First-principles data

When ordered AgNa$_{0.5}$Li$_{0.5}$ZnSe$_2$ in #21 is calculated with vdW-DF2, the directionally averaged hole effective mass (harmonic mean) is 0.824 m_0.

We ran r²SCAN on Sc$_2$InSe in #160 and found that its formation energy from the elements is -1.10 eV atom⁻¹.